DFT results

## Ge2SSe (#11), ultrathin sheet, 1 ML
GGA-PBE results
remark: doubtful: it includes the strain energy of another functional's geometry
E_form: -0.22 eV/atom